We ran r2SCAN+SOC on trigonal Ta₃TiC₂Pb₂ (P3m1, No. 156) and found that its average DOS within approximately ±0.2 eV of the Fermi level is 0.440 states/eV per atom.